DFT results

Formula, Space group, Case, Functional, Remark, Result
Au1 Pd2 V1, "R3̄m, #166", -, OFR2, -, density of states within about 0.2 eV of the Fermi level 0.876 states/eV per atom; mean Fermi velocity 4.210 10⁵ m/s
Li2CdTl, F-43m, -, DFT (LDA), -, density of states within about 0.2 eV of the Fermi level 0.243 states/eV per atom; mean Fermi velocity 11.29 10⁵ m/s
Pt4Zr4CN, C2/m, -, DFT-HSE06, -, density of states within about 0.2 eV of the Fermi level 0.520 states/eV per atom
MgHgPt3Si, R3m, -, r²SCAN+D3(BJ), -, density of states within about 0.2 eV of the Fermi level 0.172 states/eV per atom
P1 Rh4 Zn3, "I4/mmm, #139", -, r²SCAN+SOC, -, density of states within about 0.2 eV of the Fermi level 0.239 states/eV per atom
CrB-type ScSi, Cmcm, +1% biaxial strain in the (100) plane, DFT-PBEsol, -, "density of states within about 0.2 eV of the Fermi level 0.542 states/eV per atom; mean Fermi velocity 4.185 10⁵ m/s; energy relative to the unstrained cell 2.551 meV/atom; mean in-plane stress, positive in tension 2.163 GPa"
Lu1 Ni1 Pb1, "P6₃mc, #186", 8 GPa, DFT-r2SCAN, -, density of states within about 0.2 eV of the Fermi level 0.601 states/eV per atom
NbNiSi3, Cmmm, -, DFT-PBEsol, -, density of states within about 0.2 eV of the Fermi level 0.500 states/eV per atom
Cr4N3, I4/mmm, -, DFT-r2SCAN, -, density of states within about 0.2 eV of the Fermi level 0.612 states/eV per atom; spin polarisation near the Fermi level 39.53 %; largest spin moment on one atom 3.003 μB
Co7In, Fm-3m, at 5 GPa, MN15-L, -, density of states within about 0.2 eV of the Fermi level 1.267 states/eV per atom; spin polarisation near the Fermi level -79.22 %; largest spin moment on one atom 2.000 μB
Mo1 W1, "Cmm2, #35", -, LDA (VWN), -, density of states within about 0.2 eV of the Fermi level 0.582 states/eV per atom
At2 C1 Y2, "P3̄m1, #164", at the lattice parameters of In₂CAt₂, OFR2, -, density of states within about 0.2 eV of the Fermi level 0.086 states/eV per atom
Mo1 O3 Sr1, "Imma, #74", +1.5% axial strain in the [001] direction, DFT-HSE06, doubtful, "density of states within about 0.2 eV of the Fermi level 0.347 states/eV per atom; energy relative to the unstrained cell 1.743 meV/atom; uniaxial stress, positive in tension 2.989 GPa"
Mg2 Ni1, "I4/mcm, #140", -, DFT-r2SCAN, doubtful, density of states within about 0.2 eV of the Fermi level 0.331 states/eV per atom
In1 Sn2 Te4, "P2/m, #10", -, optB88-vdW, -, density of states within about 0.2 eV of the Fermi level 0.395 states/eV per atom
Fe4 Ga1 Ir2 Sn1, "P4̄m2, #115", -, DFT-r2SCAN, -, density of states within about 0.2 eV of the Fermi level 0.627 states/eV per atom; spin polarisation near the Fermi level -41.65 %; shear modulus (Hill average) 48.53 GPa; Young's modulus (Hill average) 134.0 GPa; elastic constant C11 294.9 GPa; elastic constant C12 80.53 GPa